Computed values

Q: What does r2SCAN give for a substitutional Ge impurity at the Al site in alpha-aluminum oxide (No. 167) (total magnetization (μB): 1 for q = -2, 0 for q = -3) (remark: one charge is never the lowest (negative U); such energies were too low in their lab check)?
A: The vertical photoionisation energy for electron release from charge state -3 is 1.70 eV and the vertical emission energy for recombination of a valence band hole with the defect in charge state -3 is 5.45 eV.

Task: estimate the DD-r2SCAN result for a substitutional N impurity at the O site in anatase titanium dioxide (total magnetic moment 2 μB for q = +3 and 1 μB for q = +2, metastable configuration at q = +3) (remark: one charge is never the lowest (negative U); the host also self-traps holes; such values missed their lab check).
Answer: vertical photoionisation energy for hole release from charge state +3 3.11 eV